Simulation summary

[LAK on r2SCAN geometries] amorphous InGaZnO4 of low density (5.53 g/cm³), O atom (bonded to 1 In, 1 Ga and 1 Zn; 2.65 Å from the defect) at interstitial H (charge -1; as a hydroxyl; nearest metals In at 2.5 Å, In at 2.7 Å, Ga at 2.9 Å, In at 3.0 Å and Ga at 3.0 Å) (remark: such values missed their lab check; a learned potential made the glass; it may ionize in a larger cell; metals trap two of the electrons, and in HSE06 such forms are almost never as stable as charge +1): ¹⁷O quadrupole coupling constant (C_Q) = 4.73 MHz
[HSE06 on r2SCAN geometries] amorphous phase of In-Ga-Zn-O with 4:2:3 cation stoichiometry, O atom (neighbours Zn at 1.93 Å (which has 3 O), Zn at 2.02 Å (4 O), In at 2.17 Å (4 O), In at 2.18 Å (5 O); 2.6 Å from the defect) at an O vacancy holding one H (charge +1; as H on metal; the missing O was bonded to 2 In and 1 Zn; nearest metals In at 2.0 Å, Zn at 2.1 Å, In at 2.1 Å, Ga at 3.5 Å and In at 3.5 Å) (remark: such values missed their lab check; a learned potential made the glass): ¹⁷O quadrupole coupling constant (C_Q) = -2.41 MHz, quadrupolar asymmetry = 0.65
[HSE06 on r2SCAN geometries] amorphous phase of In-Ga-Zn-O with 1:3:2 cation stoichiometry, O atom (bonded to 1 Ga and 3 Zn; 3.46 Å from the defect) at interstitial H (charge -1; as a hydroxyl; nearest metals Ga at 2.4 Å, Zn at 2.6 Å, In at 2.9 Å, Zn at 3.0 Å and Zn at 3.0 Å) (remark: such values missed their lab check; a learned potential made the glass; metals trap two of the electrons, and in HSE06 such forms are almost never as stable as charge +1; includes a lasting rearrangement of the glass): ¹⁷O quadrupole coupling constant (C_Q) = 2.38 MHz
[r²SCAN] amorphous phase of In-Ga-Zn-O with 2:2:1 cation stoichiometry, O atom (bonded to 1 In, 1 Ga and 1 Zn; 1.79 Å from the defect) at interstitial H (charge -1; as a hydroxyl; nearest metals Zn at 2.4 Å, In at 2.7 Å, In at 2.8 Å, Ga at 2.9 Å and In at 3.1 Å) (remark: such values missed their lab check; a learned potential made the glass; metals trap two of the electrons, and in HSE06 such forms are almost never as stable as charge +1): ¹⁷O quadrupole coupling constant (C_Q) = 3.93 MHz, quadrupolar asymmetry = 0.18
[r²SCAN] Ga2O3 in the amorphous phase, O atom (bonded to 2 Ga; to 3 Ga without the defect; 1.92 Å from the defect) at interstitial H (charge +1; as a hydroxyl; nearest metals Ga at 2.4 Å, Ga at 2.5 Å, Ga at 2.7 Å, Ga at 3.1 Å and Ga at 3.3 Å) (remark: such values missed their lab check; a learned potential made the glass; includes a lasting rearrangement of the glass): ¹⁷O quadrupole coupling constant (C_Q) = 5.51 MHz, quadrupolar asymmetry = 0.55